Calculated properties

[PBE+U linear response, mean field] dicalcium cuprate in Pmmm, transition: Néel: mean-field Néel temperature by linear response = 445 K
[GGA-PBE] TaNi3 in I4/mmm: density = 11.93 g/cm³, energy above competing phases = 38 meV/atom, cohesive energy = 5.93 eV/atom, states at Fermi level = 0.50 per eV per atom